Calculated properties

With r²SCAN, of the electrons alone, we obtain for Br2 I1 In3 in Cmcm a refractive index of 2.818 and a birefringence of 0.326.